{"compound": "RbCdGeAs2", "space_group": "P-1", "system": "(110) surface, 12.5 Å film", "method": "DFT-PBEsol", "surface energy γ [J/m2]": 0.30}
{"compound": "LaZrSi", "space_group": "P4/nmm", "system": "(100) surface, 8.5 Å film", "method": "DFT-r2SCAN", "surface energy γ [J/m2]": 1.23}
{"compound": "PtAl3", "space_group": "Pnma", "system": "(100) surface, 3.4 Å film", "method": "HSE12s", "remark": "doubtful: it includes the strain energy of another functional's geometry", "surface energy γ [J/m2]": 1.19}
{"compound": "Ta4Ir", "space_group": "I4/m", "system": "(100) surface, 7.1 Å film", "method": "DFT-PBEsol", "surface energy γ [J/m2]": 2.97}
{"compound": "AgMgP (110) surface", "space_group": "F4̄3m, No. 216", "system": "8.6 Å thick layer", "method": "PET-OMat-S (machine-learned potential)", "surface energy γ [J/m2]": 0.63}
{"compound": "InAu₂Ca (101̄0) surface", "space_group": "P6₃/mmc, No. 194", "system": "12.2 Å thick layer", "method": "DFT-PBEsol", "surface energy γ [J/m2]": 1.10}
{"compound": "ordered Mg₀.₂Hg₀.₈Se₀.₂Te₀.₈ (010) surface", "space_group": "Imm2, No. 44", "system": "9.1 Å thick layer", "method": "DFT-HSE06", "remark": "doubtful: it includes the strain energy of another functional's geometry", "surface energy γ [J/m2]": 0.17}
{"compound": "In2TeSe", "space_group": "R-3m", "system": "(11-20) surface, 8.5 Å film", "method": "GAM", "surface energy γ [J/m2]": 0.12}
{"compound": "Sn₅PbTe₆ (010) surface", "space_group": "C2/m, No. 12", "system": "20.1 Å thick layer", "method": "SCAN+rVV10", "remark": "doubtful: it includes the strain energy of another functional's geometry", "surface energy γ [J/m2]": 0.40}
{"compound": "rocksalt ScSe (110) surface", "system": "9.5 Å thick layer", "method": "DFT-HSE06", "remark": "doubtful: it includes the strain energy of another functional's geometry", "surface energy γ [J/m2]": 0.81}
{"compound": "Mn₂PbCl₆ (101̄1) surface", "space_group": "P3̄1m, No. 162", "system": "12.4 Å thick layer", "method": "DFT-PBEsol", "surface energy γ [J/m2]": 0.18}
{"compound": "Ir₂LaMg₄ (100) surface", "space_group": "P4₂/mnm, No. 136", "system": "8.4 Å thick layer", "method": "vdW-DF", "remark": "doubtful: it includes the strain energy of another functional's geometry", "surface energy γ [J/m2]": 1.38}